First-principles data

Crystal & Space group & System & Functional & Result & measured \\
\hline
HP2-SiS$_2$ & - & rhenium substituting for silicon (site 3 of 3), substituted fraction x = 1/12 & hybrid DFT (HSE06) & computed widest gap near the Fermi level 1.682 eV; computed gap between filled and empty levels 1.682 eV; net spin moment of the cell 1 μB; largest spin moment on one atom 0.562 μB & - \\
stannite-type Cu$_2$HgGeS$_4$ & - & - & HSEsol & computed widest gap near the Fermi level 1.028 eV; computed gap between filled and empty levels 1.028 eV & Cu2HgGeS4 (high-temperature orthorhombic, Pmn21): band gap 1.6 eV \\
AuAlS$_2$ & P4$_2$/m & - & mTASK & computed widest gap near the Fermi level 4.720 eV; computed gap between filled and empty levels 4.720 eV & - \\
MgZnSSe & Cm & copper substituting for zinc (site 1 of 3), substituted fraction x = 1/9 & hybrid DFT (HSE06) & computed widest gap near the Fermi level 1.970 eV; computed gap between filled and empty levels 0.690 eV; net spin moment of the cell 1 μB; largest spin moment on one atom 0.472 μB & - \\
YSc$_6$InSiN$_7$ & P1 & close dopant pair & hybrid DFT (HSE06) & computed widest gap near the Fermi level 0.612 eV; computed gap between filled and empty levels 0.612 eV & - \\
Pb$_4$SSe$_2$Te & P-1 & - & hybrid DFT (HSE06) & computed widest gap near the Fermi level 1.100 eV; computed gap between filled and empty levels 1.100 eV & - \\
scrutinyite (PbO$_2$) & - & hydrogen substituting for oxygen, substituted fraction x = 1/16 & DFT (r2SCAN) & computed widest gap near the Fermi level 0.512 eV; computed gap between filled and empty levels 0.000 eV & undoped PbO2 (β, P42/mnm): optical gap 1.7 eV \\
KCu$_2$NbSe$_4$ & Pm & - & HSE06+SOC & computed widest gap near the Fermi level 2.498 eV; computed gap between filled and empty levels 2.498 eV & - \\